Computed values

Mn2NiO8 (P-3), spins up-up-down by rev-vdW-DF2 -> maximum site-projected spin moment 1.121 μB, total energy relative to the ferromagnetically initialised calculation -8.674 meV per Ni atom
Zr₂Ta₂NbCo (C2/m) by BLYP (remark: doubtful: it includes the strain energy of another functional's geometry) -> enthalpy of formation -0.10 eV/atom
monoclinic CuO (C2/c) by PBEsol (remark: doubtful: it relaxed to a cell whose proportions differ from the given one's by over 8%) -> DOS within ~0.4 eV of EF 0.568 states/eV per atom
Nb₅Mo₃ (P4/mmm), pressurized to 5 GPa by PBEsol (remark: doubtful: the k-mesh, or the interpolation on it, may be too coarse) -> DOS within ~0.2 eV of EF 0.743 states/eV per atom
MgAl₂Se₂S₂ (P-4) by SCAN0 -> calculated band gap 4.93 eV
BaRuO₄ (I4₁/amd) by SevenNet-l3i5 (machine-learned potential) -> atomic volume 19.7 Å3/atom
Sr₂CoCuP₂ (P-6m2) by PET-OMat-S (machine-learned potential) -> lowest Γ-point phonon frequency excluding acoustic modes (imaginary reported as negative) 91.18 cm⁻¹
Hg₃ZnSTeSe₂ (Amm2) by Stillinger-Weber (force field) -> G_VRH 20.00 GPa, E_Hill 53.77 GPa, Poisson's ratio (Voigt–Reuss–Hill average) 0.344, polycrystalline longitudinal sound velocity 3.337 km s⁻¹, transverse acoustic velocity vT in polycrystalline form 1.627 km s⁻¹, θD from the mean sound velocity 181.3 K
Ti2TaNbCu2Al10 (I4/mmm) by HSE06 -> incompressibility 121 GPa
NbTa₂Ge₂Si₄ (Fmm2) by vdW-DF3-opt1 -> DOS within ~0.2 eV of EF 0.302 states/eV per atom
Bi3SbV4O16 (P2), -0.8% biaxial strain in the (100) plane by PBEsol -> E_strain 0.880 meV atom⁻¹, average in-plane stress (tensile positive) -1.073 GPa
Mg2C3 (C2/m) by r²SCAN -> atomic volume 10.8 Å3/atom
Rh₄Pd₅ (I4/mmm) by r²SCAN -> DOS within ~0.2 eV of EF 1.909 states/eV per atom
CaNb₂S₆ (C2/m) by r²SCAN -> average S-site bond length (first coordination sphere) 2.414 Å
ZrMnIrSn (F-43m), with the lattice vectors of TiMnIrSn by MACE-MPA-0 (machine-learned potential) -> polycrystalline longitudinal sound velocity 5.167 km s⁻¹, transverse acoustic velocity vT in polycrystalline form 2.061 km s⁻¹, θD from the mean sound velocity 278.2 K
Ga2AlBP3Sb (P3m1), +1.5% biaxial strain in the (0001) plane by r²SCAN -> cell parameter a 3.865 Å, unit-cell edge length c 12.70 Å, mass density 3.963 g/cm^3, ⟨dNN⟩ 2.332 Å, minimum first-shell coordination distance d_min of Sb 2.299 Å, longest Sb bond length in the first coordination shell 2.523 Å